DFT results

In₃Ga₃Sb₂As₄(010) surface in Cm, d_slab = 6.4 Å by DFT-PBEsol -> surface formation energy 0.58 J/m^2
Ga₂AlPSb₂(11-20) surface in P3m1, d_slab = 8.4 Å by RPBE (remark: doubtful: it includes the strain energy of another functional's geometry) -> surface formation energy 0.33 J/m^2
lithium tetrabromoaluminate (LiAlBr₄) in Cmmm, (100)-oriented surface, d_slab = 16.8 Å by PW91 (remark: doubtful: it includes the strain energy of another functional's geometry) -> surface formation energy 0.33 J/m^2
Ba₄In₂S₅Te₂(100) surface in P4/mbm, d_slab = 4.2 Å by PET-OMat-S (machine-learned potential) -> surface formation energy 0.38 J/m^2
AuSbTe₂(11-20) surface in R3m, d_slab = 8.3 Å by DFT-PBE -> surface formation energy 0.27 J/m^2
CuPt-ordered InP₀.₅As₀.₅(11-20) surface in R3m, d_slab = 8.5 Å by PET-OMat-S (machine-learned potential) -> surface formation energy 0.49 J/m^2
Cu₂AlGaO₄(11-20) surface in P-3m1, d_slab = 5.9 Å by r2SCAN+D3(BJ)-ATM -> surface formation energy 1.40 J/m^2
ε-Au₃In(100) surface, d_slab = 9.4 Å by PET-OMAD-S (machine-learned potential) -> surface formation energy 0.81 J/m^2
Zr2Ni in I4/mcm, (101) surface, 8.0 Å film by DFT-PBE (remark: doubtful: it includes the strain energy of another functional's geometry) -> surface formation energy 1.92 J/m^2
Ti₂AgCu(110) surface in P4mm, d_slab = 6.7 Å by DFT (LDA) (remark: doubtful: it includes the strain energy of another functional's geometry) -> surface formation energy 2.06 J/m^2
cesium triiodide (CsI₃) in Pnma, (010)-oriented surface, d_slab = 6.8 Å by DFT (LDA) (remark: doubtful: it includes the strain energy of another functional's geometry) -> surface formation energy 0.12 J/m^2
NiCu(100) surface in C2/m, d_slab = 16.2 Å by revPBE (remark: doubtful: it includes the strain energy of another functional's geometry) -> surface formation energy 1.68 J/m^2
Ga₂NAs(11-20) surface in R3m, d_slab = 7.1 Å by PET-MAD-S 1.6 (machine-learned potential) -> surface formation energy 0.26 J/m^2
zinc blende gallium phosphide(110) surface, d_slab = 5.8 Å by DFT-PBEsol -> surface formation energy 0.94 J/m^2; vs measured: surface energy 1.9 J/m² (zinc-blende, (110) face)
Be in P63/mmc, (11-20) surface, 3.4 Å film by PET-OMAD-S (machine-learned potential) -> surface formation energy 2.31 J/m^2; vs measured: Be (hcp, P63/mmc): mean surface energy 1 J/m²
PtAuSn₂(11-20) surface in P-3m1, d_slab = 8.6 Å by DFT (r2SCAN) -> surface formation energy 0.92 J/m^2
titanium monosilicide (TiSi) in Cmmm, (010)-oriented surface, d_slab = 4.1 Å by DFT-PBEsol -> surface formation energy 1.26 J/m^2
PdPtTe₂(11-20) surface in R3m, d_slab = 8.0 Å by DFT-PBE -> surface formation energy 0.58 J/m^2
ordered Ge₀.₅Si₀.₅O₂(100) surface in C2/m, d_slab = 13.1 Å by SevenNet-0 (machine-learned potential) -> surface formation energy 1.60 J/m^2
InGa2Al3As6 in Cm, (010) surface, 12.2 Å film by DFT-PBEsol -> surface formation energy 0.74 J/m^2
TiNbO4 in Cmmm, (010) surface, 3.4 Å film by DFT-PBE -> surface formation energy 0.92 J/m^2
omega-zirconium(0001) surface in P6/mmm, d_slab = 14.5 Å by PET-MAD-S 1.6 (machine-learned potential) -> surface formation energy 2.29 J/m^2; vs measured: Zr (α (hcp), P63/mmc): mean surface energy 1.9 J/m²
ordered Ta₀.₅Nb₀.₅C(11-20) surface in P-6m2, d_slab = 3.7 Å by DFT-PBE (remark: doubtful: it includes the strain energy of another functional's geometry) -> surface formation energy 2.19 J/m^2
SnGeSeTe in R3m, (11-20) surface, 6.3 Å film by r2SCAN+rVV10 (remark: doubtful: it includes the strain energy of another functional's geometry) -> surface formation energy 0.49 J/m^2
ordered Sn₀.₅Ge₀.₅O₂(100) surface in Cmmm, d_slab = 12.9 Å by MACE-MPA-0 (machine-learned potential) -> surface formation energy 0.95 J/m^2
Y₂OTe₂(11-20) surface in P-6m2, d_slab = 8.0 Å by DFT (LDA) (remark: doubtful: it includes the strain energy of another functional's geometry) -> surface formation energy 0.39 J/m^2
SrCu2Sb2 in P4/nmm, (100) surface, 4.5 Å film by DFT (r2SCAN) -> surface formation energy 0.59 J/m^2
ordered GaP₀.₅Sb₀.₅(100) surface in Pmn2₁, d_slab = 8.3 Å by DFT-PBE -> surface formation energy 0.38 J/m^2
iron arsenic sulfide (FeAsS) in P2₁/c, (100)-oriented surface, d_slab = 10.4 Å by DFT-PBEsol (remark: doubtful: it includes the strain energy of another functional's geometry) -> surface formation energy 1.55 J/m^2
3R-copper indium oxide(11-20) surface, d_slab = 5.0 Å by DFT-PBEsol -> surface formation energy 1.01 J/m^2
AgCoO2 in R-3m, (11-20) surface, 4.3 Å film by PET-OMAD-S (machine-learned potential) -> surface formation energy 1.58 J/m^2
HfThSi₂O₈(100) surface in I-4m2, d_slab = 3.4 Å by MACE-MPA-0 (machine-learned potential) -> surface formation energy 0.84 J/m^2